First-principles data

* Ga₆AlAs₇ (space group R3, No. 146), neutral missing As atom (site 1 of 3), 42-atom cell, μ_i = μ_i(pure element): PBEsol (remark: doubtful) ΔE_f 3.27 eV
* Ca₂Cu₃ZnGa₄ (space group P4̄m2, No. 115), neutral Ga-on-Cu antisite (4-fold site), 30-atom cell, μ_i = μ_i(pure element): HSE06 (remark: doubtful: it includes the strain energy of another functional's geometry) ΔE_f -0.42 eV